{"formula": "AuTa4", "sg": "No. 87", "case": "biaxial ε_∥ = +2%, (110) plane", "xc": "r2SCAN", "lowest zone-center optical phonon frequency (negative if imaginary) [1/cm]": 94.75}
{"formula": "W2TaMo2N5", "sg": "No. 156", "xc": "MACE-MPA-0 (machine-learned potential)", "lowest zone-center optical phonon frequency (negative if imaginary) [1/cm]": 71.96}
{"formula": "SiS2", "sg": "Pna21", "xc": "PBEsol", "lowest zone-center optical phonon frequency (negative if imaginary) [1/cm]": 87.60, "isotropic average of the lattice thermal conductivity tensor at room temperature [W/mK]": 4.998, "average lattice thermal conductivity of the isotopically pure crystal at room temperature [W/mK]": 5.040}
{"formula": "MgCuNi2C", "sg": "P4/mmm", "xc": "r2SCAN", "lowest zone-center optical phonon frequency (negative if imaginary) [1/cm]": 120.0}
{"formula": "SrSiSn3", "sg": "No. 42", "xc": "PET-OMAD-S (machine-learned potential)", "lowest zone-center optical phonon frequency (negative if imaginary) [1/cm]": 35.47}
{"formula": "B2ClBr5", "sg": "Pm", "case": "at 8 GPa", "xc": "HSE06+D3", "lowest zone-center optical phonon frequency (negative if imaginary) [1/cm]": 61.78}
{"formula": "Pt3SSe2Te3", "sg": "No. 156", "xc": "r2SCAN+rVV10", "lowest zone-center optical phonon frequency (negative if imaginary) [1/cm]": 24.90}
{"formula": "Ca2P2O7", "sg": "No. 12", "xc": "PBEsol", "lowest zone-center optical phonon frequency (negative if imaginary) [1/cm]": 94.88, "orientationally averaged electronic relative permittivity ε_r,∞": 2.803, "polarization-averaged long-wavelength refractive index": 1.674, "measured": "Ca2P2O7 (phase not stated): refractive index = 1.585 (at 589 nm)"}
{"formula": "BaSeI", "sg": "Immm", "xc": "r2SCAN", "lowest zone-center optical phonon frequency (negative if imaginary) [1/cm]": 40.30, "orientationally averaged electronic relative permittivity ε_r,∞": 3.823, "polarization-averaged long-wavelength refractive index": 1.955}
{"formula": "MgLa3N", "sg": "Pm-3m", "xc": "MACE-MPA-0 (machine-learned potential)", "lowest zone-center optical phonon frequency (negative if imaginary) [1/cm]": 41.07}
{"formula": "CuSi", "sg": "Immm", "case": "at 5 GPa", "xc": "r2SCAN", "lowest zone-center optical phonon frequency (negative if imaginary) [1/cm]": 98.38}
{"formula": "YPd5Te", "sg": "P4/mmm", "xc": "PET-OMat-S (machine-learned potential)", "lowest zone-center optical phonon frequency (negative if imaginary) [1/cm]": 86.18}
{"formula": "VCu2AgSe4", "sg": "No. 111", "xc": "HSE06", "lowest zone-center optical phonon frequency (negative if imaginary) [1/cm]": 51.64}
{"formula": "Sn2LaKO6", "sg": "No. 44", "xc": "LC-ωPBE", "lowest zone-center optical phonon frequency (negative if imaginary) [1/cm]": -81.00}
{"formula": "cubic TiS2", "sg": "No. 227", "case": "biaxial ε_∥ = -1.5%, (110) plane", "xc": "PBEsol", "remark": "doubtful", "lowest zone-center optical phonon frequency (negative if imaginary) [1/cm]": 85.87}
{"formula": "MoNbSeTe3", "sg": "No. 156", "case": "biaxial ε_∥ = -1.5%, (0001) plane", "xc": "rVV10", "lowest zone-center optical phonon frequency (negative if imaginary) [1/cm]": 21.00}
{"formula": "Sb4O2S2TeSe", "sg": "No. 8", "case": "-2% uniaxial strain parallel to [010]", "xc": "rVV10", "lowest zone-center optical phonon frequency (negative if imaginary) [1/cm]": 36.87}
{"formula": "NiRh2CoLa2", "sg": "No. 12", "case": "+0.8% uniaxial strain parallel to [010]", "xc": "r2SCAN", "lowest zone-center optical phonon frequency (negative if imaginary) [1/cm]": 84.24}
{"formula": "BiInO4", "sg": "No. 65", "xc": "SevenNet-l3i5 (machine-learned potential)", "lowest zone-center optical phonon frequency (negative if imaginary) [1/cm]": 79.45}
{"formula": "Pd2Ga3", "sg": "P-3m1", "xc": "PBEsol", "lowest zone-center optical phonon frequency (negative if imaginary) [1/cm]": 100.2}
{"formula": "MgTe", "sg": "No. 166", "case": "-3% uniaxial strain parallel to [11-20]", "xc": "rev-vdW-DF2", "lowest zone-center optical phonon frequency (negative if imaginary) [1/cm]": 59.11, "isotropic average of the lattice thermal conductivity tensor at room temperature [W/mK]": 5.242, "κ_L (⊥ c, 300 K) [W/mK]": 7.171, "c-axis lattice thermal conductivity at room temperature [W/mK]": 1.383, "average lattice thermal conductivity of the isotopically pure crystal at room temperature [W/mK]": 5.366}
{"formula": "Al2PbMn", "sg": "No. 139", "case": "lattice parameters set to MnGaAl2 values", "xc": "HSE06", "remark": "doubtful", "lowest zone-center optical phonon frequency (negative if imaginary) [1/cm]": 113.2}
{"formula": "MoZr3C2N2", "sg": "No. 187", "xc": "PET-OMAD-S (machine-learned potential)", "lowest zone-center optical phonon frequency (negative if imaginary) [1/cm]": 115.9}
{"formula": "Zn2Au2Ba3As4", "sg": "No. 164", "case": "+1.5% uniaxial strain parallel to [1-100]", "xc": "PBEsol", "lowest zone-center optical phonon frequency (negative if imaginary) [1/cm]": 31.80}
{"formula": "In3GaP3Bi", "sg": "No. 8", "xc": "MACE-MPA-0 (machine-learned potential)", "lowest zone-center optical phonon frequency (negative if imaginary) [1/cm]": 36.44}
{"formula": "tetradymite-type Hf2PTe2", "xc": "r2SCAN+D3(BJ)", "lowest zone-center optical phonon frequency (negative if imaginary) [1/cm]": 67.91}
{"formula": "AlInPSb", "sg": "No. 160", "case": "+1.2% uniaxial strain parallel to [1-100]", "xc": "MACE-MPA-0 (machine-learned potential)", "lowest zone-center optical phonon frequency (negative if imaginary) [1/cm]": 31.95}
{"formula": "RbScO2", "sg": "P63/mmc", "xc": "PBEsol", "lowest zone-center optical phonon frequency (negative if imaginary) [1/cm]": 70.01, "orientationally averaged electronic relative permittivity ε_r,∞": 4.124, "polarization-averaged long-wavelength refractive index": 2.031, "optical anisotropy Δn (n_e − n_o)": -0.125}
{"formula": "SnCaPb2Te4", "sg": "No. 10", "xc": "PBEsol", "lowest zone-center optical phonon frequency (negative if imaginary) [1/cm]": 26.42, "isotropic average of the lattice thermal conductivity tensor at room temperature [W/mK]": 1.676, "average lattice thermal conductivity of the isotopically pure crystal at room temperature [W/mK]": 1.684}
{"formula": "Zn2HgMgS4", "sg": "No. 160", "case": "biaxial ε_∥ = +2.4%, (0001) plane", "xc": "PET-MAD-S 1.6+D3(BJ) (machine-learned potential)", "lowest zone-center optical phonon frequency (negative if imaginary) [1/cm]": 28.70}
{"formula": "In2AsN", "sg": "P4/mmm", "case": "at 4 GPa", "xc": "PET-OMat-S (machine-learned potential)", "lowest zone-center optical phonon frequency (negative if imaginary) [1/cm]": -175.4}
{"formula": "2H-Ag", "case": "under +4.5% shear between [0001] and [11-20]", "xc": "HSE12s", "lowest zone-center optical phonon frequency (negative if imaginary) [1/cm]": 65.07}